DFT results

amorphous InGaZnO4 containing an O_i defect (at a site where it rests at charge 0 as a peroxide ion, with O bonded to Ga at 1.85 Å, In at 2.28 Å, In at 2.29 Å, and O bonded to Zn at 1.96 Å, In at 2.22 Å) was studied in HSE06 (remark: a learned potential made the glass; not checked against measurements, and a related check on crystals missed; one site in one model), where its ε(2-/0) − E_v equals 1.47 eV.